DFT results

Q: What does PBE0-D3(BJ) on r2SCAN+rVV10 geometries give for one He atom in amorphous TiSi2O6 (at one cell's bottleneck, in a ring of 2 Ti, 4 Si and 6 O atoms, centred 2 Å from the nearest atom of the undisturbed glass, closest contact He to O 2.32 Å) (remark: not checked against measurements; a learned potential made the glass; counted from a lower form of the glass)?
A: The E_TS − E_min for diffusion (TS: highest point of the easiest path through the glass, min: lowest-energy site) is 0.31 eV.

Q: What does PBE0-D3(BJ) on r2SCAN+rVV10 geometries give for one Ar atom in vitreous Ta3N5 (remark: not checked against measurements; a learned potential made the glass; in some cells a lower path may be missing, or what the saddle joins is unconfirmed, or the barrier is only a lower bound for its path, or counted from a lower form of the glass)?
A: The migration barrier from the lowest-energy site to the highest saddle point on the most favorable path through the glass, median across 5 simulation cells is 4.44 eV.

Q: What does PBE0-D3(BJ) on r2SCAN+rVV10 geometries give for one triplet O2 molecule in vitreous Y2O3 (at one supercell's bottleneck, with a closest O–O contact of 2.12 Å and its centre 1.78 Å from the nearest atom of the empty host) (remark: not checked against measurements; a learned potential made the glass; bonds of the glass change; the search can miss sites where the gas takes an electron or reacts; for the intact gas, which may also react with the glass; the gas reacts beyond the saddle; the gas is partly an ion, which semilocal DFT favours; some of the gas's spin passes to the glass; a lower path may be missing; counted from a lower form of the glass; the top is approximate, as no saddle converged)?
A: The E_TS − E_min for diffusion (TS: highest point of the easiest path through the glass, min: lowest-energy site) is 2.66 eV.

Task: estimate the r2SCAN+rVV10 result for one Ar atom in amorphous WO3 (at one cell's bottleneck, centred 3.4 Å from the nearest atom of the undisturbed glass, closest contact Ar to O 3.40 Å) (remark: not checked against measurements; a learned potential made the glass; its cells are open ones, with large voids; one of the path's saddles is unconfirmed, so the barrier may be too low; counted from a lower form of the glass).
Answer: E_TS − E_min for diffusion (TS: highest point of the easiest path through the glass, min: lowest-energy site) 0.15 eV

Task: estimate the PBE0-D3(BJ) on r2SCAN+rVV10 geometries result for one CO2 molecule in BSG oxide with a 4:15 B-to-Si atomic ratio (simulation cell Si30B8O72) (remark: not checked against measurements; the glass is a bond-switching model; in some cells a lower site may be missing).
Answer: migration barrier from the lowest-energy site to the highest saddle point on the most favorable path through the glass, median across 5 simulation cells 1.36 eV